Relaxed structures from a DFT study of these cases:
- an As vacancy with added H near the interface of Al2O3 on As-terminated GaAs(001)
- an As vacancy near the interface of Al2O3 on As-terminated GaAs(001)

They can include metastable forms and reference structures, such as a clean host or a free molecule. Learned potentials proposed many of the starting structures, and made any amorphous part.

A periodic cell (Al56As55Ga48H5O78, charge -2), relaxed in HSE06:
242
Lattice="11.3358 0 0 0 11.3358 0 -0.0883 -0.3394 31.3893" pbc="T T T"
As 9.638 3.465 0.046
As 3.646 3.546 0.255
As 1.147 6.53 0.275
As 7.541 7.298 0.309
As 0.868 0.371 0.386
H 0.076 5.473 0.495
As 10.327 10.009 0.543
As 4.865 10.125 0.736
As 6.559 0.558 0.931
Ga 8.583 5.267 1.401
Ga 11.171 2.509 1.634
Ga 2.714 5.263 1.713
Ga 5.383 2.67 1.753
Ga 0.048 8.042 1.823
Ga 5.904 8.142 1.889
Ga 2.764 10.987 1.892
Ga 8.582 10.914 2.09
As 7.092 3.938 3.019
As 9.851 6.649 3.137
As 4.253 6.707 3.086
As 1.337 3.821 3.176
As 4.141 1.135 3.287
As 9.956 1.13 3.311
As 1.453 9.454 3.268
As 7.156 9.502 3.467
Ga 5.672 5.282 4.533
Ga 8.427 2.534 4.611
Ga 11.284 5.261 4.593
Ga 2.733 2.5 4.713
Ga 2.88 8.038 4.658
Ga 8.566 8.005 4.748
Ga 0.021 10.937 4.665
Ga 5.62 11.002 4.691
As 4.259 3.892 6.036
As 1.412 6.641 6.046
As 1.405 1.003 6.116
As 7.074 1.071 6.066
As 9.876 3.881 6.071
As 7.063 6.624 6.081
As 4.239 9.517 6.078
As 9.965 9.499 6.091
Ga 11.296 2.428 7.493
Ga 5.649 2.463 7.502
Ga 2.838 5.26 7.499
Ga 0.04 8.082 7.514
Ga 5.678 8.093 7.487
Ga 2.832 10.92 7.545
Ga 8.507 10.936 7.478
Ga 8.479 5.248 7.55
As 4.269 1.015 8.933
As 9.918 0.997 8.921
As 1.418 3.819 8.899
As 4.268 6.675 8.905
As 9.922 6.686 8.924
As 7.101 9.504 8.897
As 7.074 3.82 8.965
As 1.433 9.482 8.96
Ga 0.005 5.24 10.33
Ga 2.829 2.414 10.37
Ga 8.51 2.388 10.384
Ga 5.661 5.264 10.373
Ga 2.877 8.063 10.374
Ga 8.501 8.094 10.375
Ga -0.009 10.904 10.374
Ga 5.706 10.92 10.354
As 1.464 6.606 11.745
As 7.155 0.926 11.811
As 1.42 0.98 11.775
As 4.24 3.857 11.784
As 9.903 3.865 11.754
As 7.082 6.669 11.798
As 4.297 9.493 11.764
As 9.906 9.495 11.807
Ga 5.728 2.421 13.119
Ga 0.017 8.007 13.124
Ga -0.016 2.442 13.154
Ga 2.878 10.894 13.201
Ga 2.801 5.218 13.303
Ga 8.518 5.28 13.26
Ga 5.691 8.098 13.253
Ga 8.527 10.847 13.389
As 4.345 1.017 14.52
As 1.449 9.383 14.521
As 10.002 1.052 14.642
As 7.11 3.777 14.636
As 10.042 6.628 14.623
As 1.442 3.677 14.668
As 4.254 6.7 14.698
As 7.137 9.31 14.808
Ga 5.237 4.783 15.872
Ga 0.191 10.902 15.946
Ga 5.702 10.941 15.99
Ga 3.009 2.349 16.125
Ga -0.006 5.046 16.099
Ga 8.52 2.371 16.172
Ga 2.681 7.986 16.16
Ga 8.796 7.976 16.324
As 9.612 10.134 17.124
As 3.715 10.064 17.247
As 1.931 0.501 17.424
As 7.043 0.926 17.572
As 9.788 3.844 17.644
As 3.957 3.975 17.62
As 1.297 6.494 17.632
H 5.954 1.998 17.739
H 0.183 7.543 17.673
Al 8.823 6.07 17.992
H 7.102 6.187 18.572
Al 10.04 9.859 19.41
Al 4.226 10.316 19.611
O 9.472 6.254 19.656
O 5.279 0.402 20.047
O 10.955 8.355 20.005
O 8.392 10.154 20.108
Al 7.234 0.182 20.192
Al 7.064 6.274 20.216
O 2.541 10.489 20.222
O 2.641 2.082 20.271
O 2.399 7.666 20.262
Al 1.422 0.663 20.373
Al 1.527 6.044 20.423
O 5.034 9.01 20.398
Al 1.265 9.157 20.407
O 0.027 10.705 20.413
O 8.174 1.726 20.507
Al 4.362 1.849 20.522
O 0.183 2.036 20.528
O 5.411 3.275 20.493
O 0.264 4.741 20.509
O 5.255 6.193 20.549
O 7.799 4.722 20.721
O 2.774 4.756 20.694
Al 4.147 7.6 20.725
Al 9.778 4.855 20.798
Al 7.139 3.139 20.924
Al 1.435 3.385 20.852
O 7.801 7.684 20.939
Al 9.652 7.529 20.993
Al 4.48 4.697 21.14
Al 9.919 1.741 21.219
Al 7.822 9.287 21.786
O 9.603 3.34 21.985
O 9.822 6.115 22.124
O 9.593 9.015 22.146
O 7.183 10.989 22.066
O 1.077 9.141 22.171
O 1.661 0.679 22.268
O 4.333 1.644 22.317
O 1.333 6.428 22.318
Al 10.94 10.231 22.323
O 10.097 0.502 22.458
O 3.832 7.647 22.477
O 6.939 2.843 22.671
O 1.41 3.508 22.791
O 4.733 4.479 22.848
Al 2.107 7.926 22.902
Al 3.281 0.386 22.98
O 6.673 8.629 23.179
Al 4.92 8.856 23.208
O 3.903 10.195 23.178
Al 5.36 2.547 23.448
Al 8.531 3.101 23.386
Al 1.301 1.89 23.518
Al 1.282 5.152 23.516
Al 7.497 0.276 23.697
Al 9.529 5.977 23.821
O 11.183 10.412 24.14
O 8.616 1.603 24.233
O 8.483 4.563 24.326
O 5.978 0.911 24.362
O 8.744 7.414 24.417
Al 10.024 0.469 24.483
O 2.691 1.205 24.462
Al 4.541 5.051 24.544
O 2.699 5.612 24.512
O 8.64 10.48 24.543
O -0.062 1.876 24.581
O 11.094 5.406 24.555
O 2.011 8.422 24.612
Al 6.689 7.72 24.789
O 4.936 3.327 24.943
O 4.924 8.294 24.915
O 6.256 5.97 24.982
Al 9.095 8.931 25.263
Al 0.761 9.515 25.279
Al 3.451 9.041 25.707
Al 7.486 4.951 25.79
Al 5.593 0.369 25.998
O 4.22 10.621 26.015
Al 2.829 0.559 26.128
O 7.576 8.541 26.231
O 10.713 8.79 26.22
Al -0.019 2.026 26.346
Al 10.822 5.124 26.346
Al 2.67 6.086 26.271
O 1.882 10.352 26.277
O 4.073 5.061 26.425
O 10.294 0.583 26.496
O 9.015 5.628 26.588
Al 4.708 3.426 26.701
O 4.453 1.55 26.824
O 1.691 1.865 26.816
O 6.966 0.075 26.938
O 10.65 3.51 26.946
O 6.537 3.904 26.935
O 1.083 5.673 26.918
O 3.139 7.714 26.902
Al 7.736 8.433 27.953
Al 11.129 8.741 28.024
Al 10.335 0.374 28.253
O 3.767 3.188 28.403
Al 8.854 5.659 28.365
Al 1.71 2.376 28.548
O 7.456 6.769 28.477
Al 6.941 0.165 28.644
O 1.028 7.661 28.638
O 9.431 8.653 28.571
O 0.204 10.389 28.625
Al 4.445 1.427 28.713
Al 6.798 3.611 28.697
Al 2.955 7.738 28.691
O 11.204 1.818 28.753
O 10.54 5.522 28.768
Al 1.033 5.777 28.841
O 8.467 4.04 28.869
O 5.147 -0.203 29.027
O 6.235 1.966 28.97
O 8.814 0.057 29.102
O 2.66 0.923 29.071
Al 10.572 3.589 29.082
O 1.094 3.932 29.116
O 2.895 5.942 29.052
O 7.139 9.557 29.202
O 4.851 7.823 29.25
O 2.939 9.452 29.345
O 5.651 4.904 29.368
Al 1.75 10.772 29.537
Al 3.89 4.531 29.601
Al 6.119 6.606 29.708
Al 4.743 9.567 29.72
Al 8.831 9.764 29.911
H 6.869 0.376 30.868

A periodic cell (Al56As55Ga48H5O78, charge +1, net moment 1 μB), relaxed in HSE06:
242
Lattice="11.3358 0 0 0 11.3358 0 -0.0883 -0.3394 31.3893" pbc="T T T"
As 9.634 3.464 0.03
As 3.642 3.51 0.263
As 1.121 6.5 0.255
As 7.576 7.332 0.29
As 0.876 0.39 0.382
H 0.06 5.448 0.528
As 10.348 10.023 0.548
As 4.881 10.147 0.747
As 6.58 0.572 0.92
Ga 8.607 5.291 1.369
Ga 11.188 2.523 1.601
Ga 5.408 2.678 1.736
Ga 2.728 5.269 1.679
Ga 0.061 8.065 1.786
Ga 5.931 8.17 1.869
Ga 2.78 11.015 1.875
Ga 8.602 10.934 2.075
As 7.109 3.97 2.98
As 4.27 6.729 3.034
As 1.347 3.843 3.142
As 9.872 6.673 3.103
As 1.471 9.473 3.232
As 4.158 1.161 3.267
As 9.974 1.158 3.281
As 7.176 9.528 3.448
Ga 5.687 5.316 4.475
Ga 11.304 5.29 4.541
Ga 8.445 2.57 4.553
Ga 2.906 8.066 4.598
Ga 0.042 10.963 4.609
Ga 5.638 11.034 4.644
Ga 2.749 2.537 4.666
Ga 8.592 8.032 4.702
As 7.093 1.111 6.01
As 4.273 3.938 5.983
As 9.891 3.917 6.016
As 1.438 6.673 5.984
As 7.074 6.663 6.028
As 9.988 9.534 6.041
As 4.255 9.551 6.023
As 1.418 1.04 6.063
Ga 5.668 2.512 7.416
Ga 11.31 2.469 7.415
Ga 2.859 5.309 7.43
Ga 0.075 8.115 7.428
Ga 5.699 8.144 7.412
Ga 8.529 10.982 7.393
Ga 8.494 5.289 7.467
Ga 2.852 10.964 7.462
As 4.286 1.071 8.849
As 1.426 3.871 8.827
As 4.286 6.736 8.841
As 9.947 6.728 8.836
As 7.121 9.563 8.825
As 9.93 1.044 8.851
As 7.089 3.867 8.89
As 1.456 9.526 8.882
Ga 0.006 5.283 10.233
Ga 8.544 8.154 10.246
Ga 5.732 11 10.246
Ga 8.517 2.438 10.282
Ga 2.843 2.468 10.255
Ga 5.691 5.331 10.263
Ga 2.907 8.138 10.286
Ga 0.008 10.942 10.255
As 1.45 6.689 11.636
As 1.443 1.009 11.657
As 7.167 0.996 11.746
As 4.266 3.917 11.666
As 9.905 3.897 11.681
As 7.151 6.724 11.681
As 4.342 9.586 11.68
As 9.915 9.561 11.717
Ga -0.031 2.409 13
Ga 5.739 2.51 13.011
Ga 0.018 8.084 13.014
Ga 2.804 5.284 13.096
Ga 5.821 8.214 13.068
Ga 2.918 10.991 13.09
Ga 8.543 5.338 13.157
Ga 8.54 10.9 13.277
As 4.356 1.145 14.446
As 1.402 3.733 14.433
As 4.291 6.861 14.401
As 1.449 9.498 14.398
As 10.041 6.716 14.54
As 9.957 1.11 14.589
As 7.106 3.867 14.576
As 7.155 9.416 14.761
Ga 5.25 5.038 15.609
Ga 0.275 11.086 15.812
Ga 2.875 2.449 15.922
Ga 11.265 5.028 15.87
Ga 2.871 8.205 15.905
Ga 5.711 11.076 15.913
Ga 8.524 2.483 16.114
Ga 8.673 7.907 16.241
As 1.981 6.074 16.951
As 10.038 9.786 17.105
As 3.739 10.205 17.177
As 1.964 0.631 17.362
As 3.752 4.367 17.366
As 7.085 0.996 17.523
As 9.883 3.897 17.559
H 6.042 2.091 17.74
Al 8.817 6.053 18.035
H 1.615 6.351 18.39
H 7.108 6.136 18.6
Al 10.008 9.867 19.501
Al 4.184 10.292 19.576
O 9.495 6.197 19.688
O 10.917 8.33 19.964
O 5.275 0.355 20.075
O 8.349 10.157 20.056
O 4.946 8.899 20.206
O 2.479 10.426 20.158
Al 7.208 0.154 20.304
O 2.647 2.025 20.311
Al 7.022 6.244 20.254
O 2.287 7.509 20.266
Al 1.217 9.094 20.419
O 0.005 10.687 20.443
Al 1.409 0.619 20.477
O 8.154 1.698 20.529
O 5.384 3.231 20.486
Al 4.36 1.786 20.634
O 0.18 2.009 20.58
O 0.279 4.731 20.595
O 5.224 6.141 20.575
O 7.781 4.696 20.741
Al 4.082 7.537 20.708
O 2.778 4.695 20.808
Al 1.533 5.966 20.833
Al 9.767 4.841 20.897
O 7.791 7.662 20.928
Al 7.123 3.113 20.966
Al 1.433 3.324 20.95
Al 9.637 7.496 21.01
Al 4.496 4.649 21.232
Al 9.909 1.71 21.275
Al 7.8 9.224 21.852
O 9.585 3.316 22.014
O 9.584 9.004 22.112
O 7.193 10.937 22.105
O 9.819 6.111 22.184
O 1.047 9.085 22.179
O 1.672 0.646 22.325
O 4.332 1.627 22.394
Al 10.927 10.206 22.397
O 10.09 0.468 22.488
O 1.322 6.403 22.544
O 3.787 7.636 22.459
O 6.935 2.799 22.7
O 1.399 3.477 22.885
O 4.77 4.454 22.919
Al 2.102 7.952 23.009
O 3.946 10.168 23.041
Al 3.295 0.354 23.066
O 6.647 8.565 23.184
Al 4.898 8.802 23.253
Al 8.524 3.068 23.44
Al 5.381 2.5 23.532
Al 1.292 1.844 23.613
Al 1.281 5.092 23.731
Al 7.505 0.231 23.755
Al 9.532 5.951 23.909
O 11.195 10.39 24.191
O 8.613 1.562 24.269
O 5.98 0.869 24.397
O 8.465 4.536 24.35
O 8.736 7.411 24.433
O 2.685 1.15 24.525
Al 10.019 0.436 24.596
Al 4.569 5.019 24.631
O 2.737 5.573 24.623
O 8.647 10.429 24.571
O 11.258 1.842 24.657
O 11.076 5.38 24.675
O 2.031 8.483 24.677
Al 6.693 7.678 24.828
O 4.909 8.254 24.94
O 4.927 3.282 25.004
O 6.257 5.935 25.019
Al 9.089 8.893 25.339
Al 0.756 9.534 25.388
Al 7.477 4.907 25.838
Al 3.46 8.999 25.799
Al 5.587 0.331 26.044
O 4.21 10.59 25.991
Al 2.828 0.546 26.214
O 7.553 8.515 26.26
O 10.706 8.763 26.276
Al -0.037 1.994 26.446
Al 2.724 6.023 26.402
O 1.872 10.356 26.399
O 10.28 0.523 26.529
O 4.142 5.03 26.507
Al 10.806 5.131 26.513
O 8.97 5.623 26.603
O 1.695 1.881 26.842
Al 4.722 3.376 26.768
O 4.447 1.501 26.869
O 6.972 0.031 26.96
O 10.593 3.479 27.001
O 6.55 3.845 26.973
O 1.127 5.609 26.974
O 3.157 7.68 26.966
Al 7.7 8.409 27.988
Al 11.107 8.688 28.098
Al 10.316 0.308 28.297
O 3.758 3.153 28.438
Al 8.817 5.661 28.383
O 7.409 6.744 28.482
Al 1.721 2.363 28.584
O 10.538 5.53 28.643
O 9.397 8.605 28.609
Al 6.935 0.133 28.672
O 11.197 1.77 28.719
Al 6.807 3.579 28.744
O 1.032 7.627 28.68
O 0.184 10.338 28.673
Al 4.44 1.396 28.768
Al 2.953 7.712 28.758
O 8.47 4.038 28.896
Al 1.039 5.744 28.901
O 5.138 -0.234 29.031
O 6.233 1.935 28.998
O 8.794 0.004 29.137
O 2.653 0.891 29.079
Al 10.537 3.545 29.054
O 1.054 3.899 29.149
O 2.904 5.902 29.07
O 7.1 9.526 29.233
O 4.832 7.79 29.3
O 5.658 4.868 29.41
O 2.94 9.429 29.383
Al 3.901 4.499 29.636
Al 1.745 10.741 29.553
Al 6.105 6.579 29.74
Al 4.753 9.542 29.747
Al 8.791 9.709 29.965
H 6.877 0.4 30.857

A periodic cell (Al56As56Ga48H4O78), relaxed in r2SCAN:
242
Lattice="11.3358 0 0 0 11.3358 0 -0.0883 -0.3394 31.3893" pbc="T T T"
As 9.63 3.454 0.075
As 3.649 3.533 0.277
As 1.145 6.534 0.297
As 7.531 7.277 0.329
As 0.872 0.375 0.4
H 0.074 5.474 0.508
As 10.319 9.997 0.561
As 4.855 10.122 0.75
As 6.562 0.562 0.945
Ga 8.573 5.255 1.423
Ga 11.164 2.491 1.647
Ga 2.706 5.252 1.723
Ga 5.38 2.657 1.773
Ga 0.038 8.041 1.843
Ga 5.895 8.144 1.897
Ga 2.759 10.986 1.906
Ga 8.577 10.909 2.1
As 7.082 3.933 3.038
As 4.243 6.703 3.091
As 1.325 3.816 3.184
As 9.842 6.646 3.153
As 4.132 1.131 3.307
As 9.945 1.124 3.323
As 1.445 9.454 3.282
As 7.148 9.499 3.474
Ga 5.659 5.282 4.533
Ga 8.42 2.528 4.612
Ga 11.277 5.257 4.591
Ga 2.722 2.502 4.713
Ga 2.87 8.033 4.653
Ga 8.55 8.005 4.748
Ga 0.008 10.935 4.668
Ga 5.613 10.996 4.692
As 4.247 3.892 6.037
As 1.402 6.638 6.045
As 1.39 1.008 6.115
As 7.068 1.063 6.066
As 9.87 3.877 6.069
As 7.042 6.631 6.083
As 4.226 9.513 6.075
As 9.947 9.5 6.092
Ga 11.288 2.431 7.485
Ga 5.642 2.458 7.477
Ga 2.827 5.26 7.486
Ga 8.469 5.252 7.517
Ga 0.023 8.081 7.488
Ga 5.651 8.093 7.481
Ga 2.818 10.923 7.518
Ga 8.493 10.934 7.474
As 4.255 1.015 8.909
As 9.906 1.003 8.918
As 1.409 3.826 8.899
As 7.064 3.829 8.93
As 4.234 6.681 8.911
As 9.912 6.68 8.903
As 1.412 9.488 8.93
As 7.077 9.501 8.896
Ga 2.837 2.421 10.334
Ga 8.499 2.419 10.338
Ga -0.002 5.256 10.307
Ga 5.653 5.26 10.323
Ga 2.814 8.068 10.349
Ga 8.479 8.074 10.33
Ga -0.009 10.907 10.337
Ga 5.668 10.916 10.325
As 1.442 0.975 11.742
As 7.106 0.982 11.743
As 9.91 3.877 11.739
As 4.243 9.479 11.739
As 9.895 9.476 11.75
As 4.246 3.868 11.758
As 1.411 6.626 11.773
As 7.08 6.631 11.771
Ga 0.031 2.455 13.08
Ga 5.717 2.454 13.113
Ga 8.498 5.238 13.247
Ga 2.841 5.25 13.247
Ga 5.61 8.018 13.151
Ga 11.278 8.017 13.153
Ga 2.855 10.884 13.191
Ga 8.505 10.894 13.189
As 4.337 1.034 14.494
As 9.974 1.058 14.479
As 1.366 9.406 14.539
As 7.007 9.433 14.544
As 1.438 3.757 14.6
As 7.114 3.767 14.654
As 4.254 6.676 14.711
As 9.913 6.654 14.708
Ga 0.103 11.02 15.862
Ga 2.924 2.344 15.995
Ga 5.714 10.961 15.953
Ga 8.592 2.336 16.064
Ga 0.03 5.104 16.067
Ga 5.625 5.111 16.072
Ga 2.701 8.042 16.105
Ga 8.423 8.139 16.064
As 3.712 10.114 17.223
As 9.476 10.127 17.16
As 1.853 0.55 17.384
As 7.57 0.46 17.439
As 4.206 3.767 17.524
As 10.193 3.449 17.559
As 1.391 6.495 17.592
As 7.058 6.608 17.555
H 5.291 2.691 17.652
H 0.294 7.536 17.736
Al 9.098 5.455 18.119
Al 9.993 9.895 19.499
O 9.669 6.139 19.633
Al 4.23 10.339 19.592
O 10.922 8.382 19.932
O 5.321 0.431 20.02
Al 6.997 6.356 20.057
O 2.367 7.646 20.249
O 8.36 10.163 20.151
O 2.532 10.491 20.192
Al 7.212 0.178 20.312
O 2.665 2.057 20.284
O 5.035 9.014 20.342
Al 1.426 0.659 20.435
Al 1.255 9.155 20.392
O 0.02 10.72 20.404
O 8.151 1.732 20.512
O 5.413 3.288 20.49
O 7.786 4.765 20.549
Al 1.56 6.017 20.541
O 5.234 6.209 20.515
Al 4.384 1.849 20.583
O 0.193 2.036 20.585
O 0.308 4.712 20.572
O 2.805 4.735 20.723
Al 4.131 7.619 20.704
Al 7.151 3.188 20.927
Al 1.477 3.361 20.91
Al 9.844 4.837 20.898
O 7.854 7.659 20.864
Al 9.677 7.494 20.959
Al 9.915 1.727 21.248
Al 4.508 4.716 21.179
Al 7.825 9.237 21.81
O 9.57 3.345 21.992
O 9.611 8.99 22.12
O 7.172 10.962 22.117
O 9.822 6.121 22.152
O 1.064 9.126 22.154
O 1.681 0.673 22.302
O 4.355 1.655 22.353
O 1.346 6.422 22.368
Al 10.936 10.215 22.376
O 10.083 0.478 22.465
O 3.821 7.653 22.456
O 6.947 2.891 22.675
O 1.441 3.502 22.839
O 4.761 4.516 22.878
Al 2.109 7.943 22.935
Al 3.308 0.388 23.028
O 3.963 10.203 23.093
O 6.679 8.566 23.152
Al 4.929 8.833 23.215
Al 8.528 3.1 23.433
Al 5.386 2.55 23.493
Al 1.315 1.881 23.576
Al 1.305 5.148 23.589
Al 7.501 0.251 23.751
Al 9.541 5.988 23.865
O 11.2 10.413 24.171
O 8.616 1.59 24.251
O 5.987 0.923 24.389
O 8.499 4.567 24.356
O 8.746 7.429 24.429
O 2.707 1.189 24.501
Al 10.027 0.46 24.559
O -0.067 1.873 24.61
Al 4.563 5.066 24.589
O 11.106 5.421 24.589
O 2.722 5.632 24.559
O 2.033 8.47 24.627
O 8.65 10.456 24.571
Al 6.705 7.702 24.806
O 4.932 8.283 24.916
O 4.923 3.327 24.971
O 6.271 5.959 25.013
Al 9.097 8.917 25.329
Al 0.77 9.53 25.339
Al 7.499 4.944 25.837
Al 3.472 9.024 25.752
Al 5.598 0.367 26.03
O 4.228 10.613 26.001
Al 2.836 0.564 26.182
Al 2.69 6.07 26.337
O 7.561 8.533 26.257
O 10.719 8.782 26.256
O 1.88 10.368 26.347
Al -0.024 2.032 26.394
Al 10.825 5.14 26.396
O 10.29 0.567 26.508
O 4.103 5.063 26.473
O 9.016 5.658 26.613
Al 4.711 3.416 26.738
O 1.696 1.891 26.83
O 4.455 1.538 26.855
O 3.148 7.711 26.936
O 6.984 0.066 26.953
O 10.621 3.518 26.952
O 6.55 3.88 26.959
O 1.096 5.662 26.956
Al 7.709 8.423 27.985
Al 11.121 8.723 28.074
Al 10.327 0.358 28.278
O 3.749 3.179 28.431
Al 8.853 5.676 28.399
O 7.433 6.756 28.496
Al 1.72 2.387 28.573
O 9.412 8.637 28.595
Al 6.942 0.162 28.668
O 11.192 1.817 28.737
Al 6.814 3.599 28.729
O 1.033 7.655 28.673
Al 2.959 7.733 28.733
O 0.193 10.378 28.654
Al 4.439 1.42 28.756
O 10.541 5.533 28.783
O 8.486 4.038 28.881
Al 1.033 5.772 28.896
O 5.144 -0.212 29.03
O 6.237 1.958 28.995
O 8.807 0.043 29.127
O 2.653 0.913 29.079
Al 10.546 3.584 29.11
O 2.9 5.93 29.073
O 1.075 3.928 29.152
O 7.118 9.549 29.235
O 4.849 7.81 29.273
O 5.654 4.883 29.388
O 2.944 9.45 29.366
Al 3.894 4.52 29.635
Al 1.748 10.762 29.557
Al 6.108 6.587 29.736
Al 4.756 9.56 29.739
Al 8.816 9.75 29.946
H 6.863 0.387 30.88
